First-principles data

At the PET-MAD-S 1.6 (machine-learned potential) level, TaSi4C5 (R3m) shows a bulk modulus of 206 GPa.

At the SevenNet-l3i5 (machine-learned potential) level, orthorhombic CdHg4Te5 (Imm2, No. 44) shows a bulk modulus of 34 GPa.

According to PET-OMAD-S (machine-learned potential), cubic In3GaP4 (P-43m, No. 215) has a bulk modulus of 67 GPa.

At the PET-OMAD-S (machine-learned potential) level, trigonal HgCdSe2 (P3m1, No. 156) shows a bulk modulus of 51 GPa.

At the PET-OMat-S (machine-learned potential) level, trigonal CdTi2SiO6 (P-3m1, No. 164) shows a bulk modulus of 146 GPa.

At the PET-OMat-S (machine-learned potential) level, Pt4Ga7Al (Amm2) shows a bulk modulus of 97 GPa.

At the PET-OMat-S (machine-learned potential) level, CoPd2Fe (P4/mmm) shows a bulk modulus of 153 GPa.

According to DFT-PBEsol, cubic AuMn (Pm-3m, No. 221) (remark: not the ground state) has a bulk modulus of 136 GPa.